At the r2SCAN level, a CaBaO2(101) slab in No. 62 (Ba termination above O and Ba) shows an outer atoms move out from slab middle (Ba) of -0.17 Å. At the r2SCAN level, the (100) surface of Ti5Ge4 in Pnma (ending in 2 Ti over Ge) shows an outer atoms move out from slab middle (Ti) of -0.40 Å. At the r2SCAN level, the (100) surface of Ca3Ti2O7 in Cmc21 (ending in O over Ca) shows an outer atoms move out from slab middle (O) of -0.02 Å. According to r2SCAN, a Pt3Ni(10-11) slab in No. 194 (NiPt termination above 2 Pt) has an outer atoms move out from slab middle (Pt) of -0.30 Å and an outer atoms move out from slab middle (Ni) of -0.27 Å. According to r2SCAN, a Cd2GeP4(001) slab in No. 62 (2 P termination above 2 Cd) has an outer atoms move out from slab middle (P) of 0.19 Å. According to r2SCAN, a Bi2Ba2O5(011) slab in No. 14 (Bi termination above O) has an outer atoms move out from slab middle (Bi) of -0.05 Å. According to r2SCAN, the (100) surface of tetragonal Fe3B in I-4 (ending in Fe over B) has an outer atoms move out from slab middle (Fe) of -0.24 Å. At the r2SCAN level, the (01-12) surface of GaRhO3 in R-3 (ending in 2 O over Ga) shows an outer atoms move out from slab middle (O) of -0.04 Å. According to r2SCAN, a (110) slab of CuB4O7 (copper tetraborate) in No. 63 (BO termination above 3 O) has an outer atoms move out from slab middle (O) of -0.02 Å and an outer atoms move out from slab middle (B) of -0.33 Å. At the r²SCAN+rVV10 level, an AuPd3Ba2Sb4(112) slab in No. 115 (PdSb termination above Ba2PdAuSb2) shows an outer atoms move out from slab middle (Sb) of 0.00 Å and an outer atoms move out from slab middle (Pd) of -0.48 Å. At the r²SCAN+U+rVV10 level, a (100) slab of CrF5 (chromium pentafluoride) in No. 57 (F termination above F and Cr) shows an outer atoms move out from slab middle (F) of 0.00 Å. At the r²SCAN+rVV10 level, the (0001) surface of MoSeS in P-3m1 (ending in S over Mo) shows an outer atoms move out from slab middle (S) of 0.01 Å. At the r2SCAN level, a MgAg2GeS4(110) slab in No. 31 (Mg termination above S) shows an outer atoms move out from slab middle (Mg) of -0.77 Å. At the r²SCAN+rVV10 level, a C2H3ClCuN(001) slab in No. 62 (CuH termination above N) shows an outer atoms move out from slab middle (H) of 0.12 Å and an outer atoms move out from slab middle (Cu) of -0.39 Å. At the r2SCAN level, a PdCa2Ge3(10-10) slab in No. 191 (a half layer of Ca termination above PdGe) shows an outer atoms move out from slab middle (Ca) of -0.48 Å. According to r2SCAN, a (100) slab of GeO2 (germanium dioxide) in No. 33 (O termination above Ge, O and O) has an outer atoms move out from slab middle (O) of -2.36 Å.